First-principles data

* bcc Mo(110) / Nb-terminated A15 Nb3Al(001) junction, listed from the bottom up, matched at 12:3 surface cells, strained by up to 2.6%, close-packed rows parallel: r2SCAN + Landauer transport (remark: this method missed its lab check on sharp joins of pure metals; an idealized interface) specific resistance 1.69 fΩ m², mean electron reflection probability (incident from the lower Mo) 69.4 %, mean electron reflection probability (incident from the upper Nb3Al) 54.4 %, Landauer conductance per area 0.3653 ×10¹⁵ S/m²
* orthorhombic Pca2₁ Hf0.5Zr0.5O2, (101) film at +3% biaxial strain, one quasi-random Hf16Zr16O64 cell: GGA-PBEsol (remark: not checked against measurements) lattice constant a 5.261 Å, lattice constant b 5.185 Å, lattice constant c 5.066 Å
* WSi2 [#139], Al_i: PBEsol on r2SCAN geometries (remark: not checked against measurements; may not be converged with the cell's size; it pushes an atom of Si off its site) solution energy (against bulk Al) 5.97 eV
* reaction Ru(acac)3* → Ru(acac)2* + acac* on Al-terminated RuAl(100) precovered with 1.2 acac per nm², 1.61 nm² cell, acac: acetylacetonate: harmonic transition-state theory on RPBE//rev-vdW-DF2 (remark: the path may rise further; only an estimate, as no saddle converged; may be too fast, as any rise to the separated fragments isn't counted) log10 of the forward rate constant in s⁻¹ (200 °C) 9.9, log10 of the forward rate constant in s⁻¹ (300 °C) 10.3, log10 of the forward rate constant in s⁻¹ (400 °C) 10.6
* reaction Sc(CH3NC(CH3)NCH2)(Me-amd)2* → Sc(Me-amd)2* + CH3NC(CH3)NCH2* on Al/Sc-terminated Al3Sc(111), Me-amd: N,N'-dimethylacetamidinate: RPBE//rev-vdW-DF2 (remark: this method puts whole depositions too far uphill) reaction energy (each species adsorbed separately) -0.71 eV
* monoclinic Hf0.5Zr0.5O2, space group P21/c, doped with scandium (6.25% of cation sites) and containing 1.56% compensating oxygen vacancies, stress-free, one quasi-random Hf15Zr15Sc2O63 cell: DFT-LDA (remark: not checked against measurements) mean optical permittivity 5.09
* In-Ga-Zn oxide (amorphous, 3:1:2 metal atomic ratio), In atom (bonded to 6 O; 3.58 Å from the defect) at an O vacancy holding two H (charge +2; as one H on metal and a hydroxyl; the missing O was bonded to 1 In, 1 Ga and 2 Zn; nearest metals Zn at 1.7 Å, Ga at 2.0 Å, Zn at 2.1 Å, In at 3.0 Å and Ga at 3.4 Å): HSE06 on r2SCAN geometries (remark: such values missed their lab check, which had only other elements; a learned potential made the glass; includes a lasting rearrangement of the glass; the sign means little, as η is near 1) quadrupole coupling C_Q of ¹¹⁵In 322 MHz
* fluorinated MgO(111), with 13.1 bridging F per nm², surface Mg atom (bonded to 3 F and 3 O; 1.0 Å below the surface's top heavy atom; one of 12 alike): HSE06 ΔSCF on r2SCAN+rVV10 geometries (remark: its lab check passed, but had no case like this) core-level Mg 2p3/2 binding-energy shift (relative to the substrate's own line) 0.76 eV
* (2×1) Si(100) with H on every dimer atom, one each, etch step (*Si)2(*SiH)GeF + HF(g) + H2O(g) → (*Si)2GeF2 + *SiH2 + H2O(g) (HF breaking the Ge-Si dimer bond, with H2O as the proton's relay; Ge in place of the reacting Si atom), 1.18 nm² cell: r2SCAN+rVV10 (remark: not checked against measurements) co-adsorption energy of both molecules before reaction (negative if bound) -0.97 eV, reaction energy (from the separated reactants to the separated products) -0.73 eV, reaction energy (from the separated reactants to the adsorbed products, before desorption) -1.06 eV, desorption energy of the gaseous product 0.33 eV
* CH2CH(O)CHC* + O* -> CHCH(O)CHC* + OH* on Ir (111): rev-vdW-DF2 (remark: a much lower path may exist) C-H distance in the transition state (breaking bond) 1.32 Å, H-O distance in the transition state (forming bond) 1.26 Å, magnitude of the transition state's imaginary frequency (rigid slab) 1286 cm-1, net Bader charge on the adsorbate in the transition state -1.27 e, zero-point correction to the forward barrier -0.16 eV
* amorphous SiO2 with 4.1 OH per nm², C atom (in a molecule with no bond to the surface; bonded to 2 H, N and C; one of 2 alike) of intact adsorbed trimethyl(pyrrolidino)silane, coverage 0.69 per nm²: PBEsol ΔSCF on r2SCAN+rVV10 geometries (remark: its lab check passed, but had no case like this; one small patch, and a learned potential made the glass; the surface is metastable, as it has a lower form; at best metastable, as a reacted form is lower) core-level C 1s binding energy (from the vacuum level of the adsorbate-free surface, calibrated to one measured line) 291.05 eV
* a-Al2O3 with a surface OH coverage of 7.2 per nm², reaction [C11H19O2]* + Mo(CO)6 → [C11H19O2]Mo(CO)5* + CO at a full inhibitor layer of 2,2,6,6-tetramethyl-3,5-heptanedione (enol) (bound by Hthd + OH* → C11H19O2* + H2O; 1.8 per nm²), 1.11 nm² cell: ωB97M-V//r2SCAN+rVV10 (remark: not checked against measurements; one patch of a glass that a learned potential made; the slab has a lower form) transition-state energy (relative to the separated reactants) 1.43 eV, activation barrier (from the adsorbed state) 1.89 eV, reaction energy (from the separated reactants to the adsorbed products) 0.79 eV, reaction energy (from the separated reactants to the separated products) 1.00 eV
* an α-In2Se3-type monolayer of Ga2Se3, relaxed from a polar start, fourfold metal below and sixfold above: PBEsol with spin-orbit coupling (remark: not checked against measurements) valence band maximum relative to the vacuum above (at 0.28 of the way from Γ to M) -6.002 eV, conduction band minimum relative to the vacuum above (at Γ) -4.995 eV
* Sn:ZrO2, monoclinic P21/c, with Sn on 6.25% of cation sites and uncompensated V_O on 1.56% of O sites, stress-free, one quasi-random Zr30Sn2O63 cell: r2SCAN+rVV10 (remark: not checked against measurements) Hill bulk modulus 154 GPa, Hill shear modulus 87 GPa
* pristine Ru(0001), reaction Ru(dmbd)(CO)3 → C9H9O3Ru* + H* (by C-H scission; Ru(dmbd)(CO)3 = tricarbonyl(2,3-dimethylbutadiene)ruthenium) at a full inhibitor layer of 3-hexyne (bound by hexyne → C6H9* + ½ H2; 3.2 per nm²), 1.57 nm² cell: optB88-vdW//r2SCAN+rVV10 (remark: not checked against measurements; a product has no bond to the surface, and might desorb; the inhibitors move aside, over an unknown barrier) reaction energy (from the separated reactants to the adsorbed products) 0.82 eV
* SiH2Cl2(ads) on clean Cu(100), coverage 0.99 per nm², intact: rev-vdW-DF2 (remark: at best metastable, as a reacted form is lower in r2SCAN+rVV10) shortest bond from adsorbate Si to surface Cu 2.41 Å
* BHBr2(ads) → BBr2(ads) + H(ads) on the Mo(321) surface: rev-vdW-DF2 (remark: not checked against measurements) reaction energy (each species adsorbed separately) 0.12 eV
* pair of neutral Ni and Cd atoms in vacuum, lowest electronic state found, head-on collision, by centre-of-mass energy: scalar-relativistic r2SCAN (remark: not checked against measurements) distance of closest approach (at 1 eV) 1.970 Å, distance of closest approach (at 3 eV) 1.826 Å, distance of closest approach (at 10 eV) 1.590 Å, distance of closest approach (at 30 eV) 1.354 Å, distance of closest approach (at 100 eV) 1.087 Å, distance of closest approach (at 300 eV) 0.842 Å
* Rh2Ta [#62], r2SCAN structure, axes b < a < c: r²SCAN ballistic conductance per area (across the (111) plane) 0.305 ×10¹⁵ S/m²
* amorphous In-Ga-Zn oxide (In:Ga:Zn = 5:1:6), O atom (bonded to 1 In and 3 Zn; 3.93 Å from the defect) at interstitial H (charge -1; as H on metal; nearest metals Zn at 1.7 Å, Zn at 1.8 Å, Zn at 2.7 Å, Zn at 3.1 Å and Zn at 3.2 Å): r²SCAN (remark: such values missed their lab check; a learned potential made the glass; usually not the lowest form at this charge) quadrupole coupling C_Q of ¹⁷O -2.04 MHz, field-gradient asymmetry η 0.52
* gaseous InCl2: ωB97M-V//PBE0-D3(BJ) ground-state spin multiplicity 2
* clean (010) surface of orthorhombic NiSi (Pnma setting with b < a and b < c), etch step HBr(g) → Br (on 2 Ni and 1 Si) + H (on 1 Si) (HBr breaking its H-Br bond), 1.13 nm² cell: r2SCAN+rVV10 (remark: not checked against measurements; no saddle was found; the barrier from the intact adsorbed state is unknown; the surface is metastable, as it has a lower form) activation barrier (from the start of the path) 0.00 eV
* BaF2 (111), reaction Ba(acac)* + F* → Ba vacancy + BaF(acac)(g) at a top Ba atom (originally bonded to 7 F), 1.48 nm² cell: HSE06-D3(BJ)//r2SCAN+rVV10 (remark: not checked against measurements) desorption energy of the etch product 5.36 eV
* the gas-phase reaction Si(NH2)(NMe2)3 → Si(NH2)(NMe2)2 + NMe2: PBE0-D3(BJ) (remark: not checked against measurements) bond dissociation enthalpy at 298 K 390.4 kJ/mol, reaction entropy at 298 K and 1 bar 216 J/(mol K)
* amorphous HfO2 on amorphous SiO2, Si atom (bonded to 4 O at 1.60 to 1.65 Å; 3.4 Å from the defect's centre; 2.3 Å into the amorphous SiO2 from the interface) at interstitial H (charge +1; 2.1 Å into the amorphous SiO2 from the interface) in a stack: PBEsol ΔSCF on HSE06 geometries (remark: atoms' shifts narrowly missed their lab check; one small model of the interface; the frozen core made Si's shifts 12% too large in test molecules) final-state (screening) part of the Si 2p shift (relative to the mean line inside the amorphous SiO2 without the defect) -0.23 eV
* Si-doped InAs (F-43m, 5.6×10²⁰ cm⁻³, 3.12% of As sites substituted), periodic array of neutral dopants, at the undoped r2SCAN+rVV10 lattice, no spin-orbit coupling: HSE06 on r2SCAN geometries (remark: this method missed its lab check) theoretical change in the band gap (undoped host with as many holes in jellium) -0.008 eV, rise of the absorption edge (undoped host with as many holes in jellium) 0.382 eV, optical effective mass (undoped host with as many holes in jellium) 0.449 m_e, unscreened plasma energy (undoped host with as many holes in jellium) 1.31 eV
* solid Os(C6H8)(C6H6) (C6H8 has SMILES C1=CCCC=C1), molecular crystal, space group P212121, 4 formula units per primitive cell, hypothetical packing copied from the Ru analogue: rev-vdW-DF2 mean Os-C bond length 2.212 Å, shortest intermolecular H-H contact 2.09 Å, shortest intermolecular C-H contact 2.73 Å, shortest intermolecular C-C contact 3.53 Å, shortest intermolecular Os-C contact 4.25 Å
* beta-Ga2O3, C_O, threefold (two tetrahedral Ga neighbors) O site, neutral, C relaxed off the site, 1e20 defects/cm³: HSE06 (partly with r2SCAN force constants) + T-matrix and Boltzmann transport (remark: the same calculation in r2SCAN missed its lab check) mean phonon-defect scattering rate from the force-constant change alone (1.5 THz) 1.1 ns⁻¹, mean phonon-defect scattering rate from the force-constant change alone (2 THz) 6.3 ns⁻¹, mean phonon-defect scattering rate from the force-constant change alone (3 THz) 16 ns⁻¹, mean phonon-defect scattering rate from the force-constant change alone (4 THz) 69 ns⁻¹, mean phonon-defect scattering rate from the force-constant change alone (6 THz) 82 ns⁻¹
* gas-phase dissociation 1,4-C6H4(NH2)2⁺ → C6H7N2⁺ (SMILES [NH]c1ccc(N)cc1) + H, parent molecule: 1,4-diaminobenzene: ωB97M-V//ωB97X-D3(BJ) (remark: not checked against measurements) dissociation energy at 0 K 3.69 eV
* amorphous SiO2 between TiN(001) electrodes with 1.7 more O per nm², N atom (bonded to 5 Ti at 2.10 to 2.20 Å; in the electrode's outer plane) in a stack: LAK ΔSCF on r2SCAN geometries (remark: atoms' shifts narrowly missed their lab check; one small model of the interface) core-level N 1s binding energy (from the Fermi level, calibrated to one measured line) 396.54 eV, core-level N 1s binding-energy shift (relative to the mean line inside the electrode) -0.62 eV
* AlN(0001) with θ(NH2) = 0.75 and θ(NH3) = 0.25 per top-layer Al atom, reaction N-H* + Hf(OtBu)4 → N-Hf(OtBu)3* + tBuOH (Hf(OtBu)4 = tetrakis(tert-butoxo)hafnium), 1.00 nm² cell, gas at 10 Pa: transition-state theory on ωB97M-V//r2SCAN+rVV10 (remark: r2SCAN+rVV10 missed its lab check on sticking probabilities; crowded by its periodic images; the polar slab has an unscreened field) log10 of the net rate per site in s⁻¹, ignoring competing reactions (150 °C) -4.7, log10 of the net rate per site in s⁻¹, ignoring competing reactions (250 °C) -5.2, log10 of the net rate per site in s⁻¹, ignoring competing reactions (350 °C) -5.6, log10 of the net rate per site in s⁻¹, ignoring competing reactions (450 °C) -5.8
* an extra Y atom in amorphous SiO2, charge 0, mean over cells' lowest sites: r²SCAN (remark: a learned potential made the glass) Bader charge of Y 2.23 e, net spin moment 1 μB